monoclinic Tl2TiO3 in #11; r²SCAN+rVV10; orientation-averaged dn/dp 33.52 10⁻³ per GPa; maximum stress-optic coefficient 25.03 per TPa; largest longitudinal-mode acousto-optic figure of merit 90.21 10⁻¹⁵ s³/kg; maximum Brillouin figure of merit n⁷p²/(ρv) 1331 10⁻⁹ m² s/kg
tetragonal CuGaSnSe4 in #82; DD-r²SCANH with spin-orbit coupling; excess of the smallest direct bandgap over the fundamental bandgap at the DD-r2SCANH level 0.00 eV